At the GGA-PBEsol level, the (100) surface of RuB2 (Pmmn) (14.2 Å film) shows an avg. NN distance rNN of 1.903 Å, a height difference between the highest and lowest nuclei in the film of 12.69 Å and a minimum distance between any two atoms of 1.705 Å.
At the r²SCAN level, the (0 1 0) face of ZrMo2N3 (Cmc21) (7.5 Å film) shows an avg. NN distance rNN of 2.135 Å, a height difference between the highest and lowest nuclei in the film of 6.198 Å and a minimum distance between any two atoms of 2.107 Å.
At the PBE+D3(BJ) level, an isolated sheet of ordered Hf0.5Zr0.5Se2 (C2/m) (2 layers) shows an avg. NN distance rNN of 2.673 Å, a thickness between the outermost atoms of 9.267 Å and an average interlayer distance d of 6.080 Å.
At the LDA level, a sheet of Pb3GeS4 shows an avg. NN distance rNN of 2.561 Å, a thickness between the outermost atoms of 2.932 Å, an a-axis lattice constant of 5.726 Å, a mean interatomic distance between lead and its 5 nearest neighbouring atoms of 2.830 Å and a mean interatomic distance between germanium and its 5 nearest neighbouring atoms of 2.754 Å.
At the GGA-PBEsol level, the (1 0 0) face of SiWO4 (Cmmm) (12.7 Å film) shows an avg. NN distance rNN of 1.818 Å, a height difference between the highest and lowest nuclei in the film of 12.26 Å and a minimum distance between any two atoms of 1.659 Å.
At the GGA-PBEsol level, the (0001) face of ilmenite NiTiO3 (13.6 Å film) shows an avg. NN distance rNN of 1.884 Å, a height difference between the highest and lowest nuclei in the film of 11.45 Å and a minimum distance between any two atoms of 1.790 Å.
At the GGA-PBEsol level, the (100) surface of Zn3SeTe2 (Imm2) (6.3 Å film) shows an avg. NN distance rNN of 2.469 Å, a height difference between the highest and lowest nuclei in the film of 4.620 Å and a minimum distance between any two atoms of 2.384 Å.
At the GGA-PBE level, the (11-20) face of hexagonal CdS (6.3 Å film) shows an avg. NN distance rNN of 2.506 Å, a height difference between the highest and lowest nuclei in the film of 4.447 Å and a minimum distance between any two atoms of 2.473 Å.
At the GGA-PBEsol level, the (1 1 0) face of MoRu2Al (Fm-3m) (6.4 Å film) shows an avg. NN distance rNN of 2.559 Å, a height difference between the highest and lowest nuclei in the film of 4.702 Å and a minimum distance between any two atoms of 2.530 Å.
At the GGA-PBE level, the (0 1 0) face of PtNiSi2 (Pmn21) (10.8 Å film) shows an avg. NN distance rNN of 2.349 Å, a height difference between the highest and lowest nuclei in the film of 9.703 Å and a minimum distance between any two atoms of 2.297 Å.
At the GGA-PBE level, the (0001) face of trigonal Te (P3121) (6.0 Å film) shows an avg. NN distance rNN of 3.090 Å, a height difference between the highest and lowest nuclei in the film of 3.363 Å and a minimum distance between any two atoms of 3.090 Å.
At the GGA-PBEsol level, the (001) surface of Al2Cu (P2/m) (13.2 Å film) shows an avg. NN distance rNN of 2.593 Å, a height difference between the highest and lowest nuclei in the film of 11.08 Å and a minimum distance between any two atoms of 2.549 Å.